With optB88-vdW//r2SCAN+rVV10, we obtain for the reaction O-H* + RuCp2 → O-Ru(C5H5)* + CpH (RuCp2 = bis(cyclopentadienyl)ruthenium) at a full inhibitor layer of butylphosphonic acid (bound by BuPO3H2 + OH* → PC4H10O3* + H2O; 3.4 per nm²), less one molecule per cell, on amorphous SiO₂ surface with an OH density of 4.1 nm⁻² (simulation cell cross-section 1.45 nm²) (remark: not checked against measurements; an unconfirmed saddle; one patch of a glass that a learned potential made; the slab has a lower form) a transition-state energy relative to the separated reactants of 0.97 eV, an activation energy from the adsorbed state of 2.23 eV and a shift of the transition-state energy by the inhibitor, inhibited less uninhibited surface, each at its best site of 0.72 eV.